Calculated properties

formula & symmetry & theory & E$_{f}$ [eV/atom] \\
\hline
ZnBeCd$_{2}$S$_{2}$Se$_{2}$ & Pm, no. 6 & DFT (PBEsol) & -0.68 \\
La2 S1 Se1 Te1 & P2/m & HSE06+D3(BJ) & -2.02 \\
Sn4SSe2Te & Cmmm & r2SCAN meta-GGA & -0.36 \\
La2MgScNi4Ga4 & C2/m, monoclinic & HSE06 hybrid DFT & -0.56 \\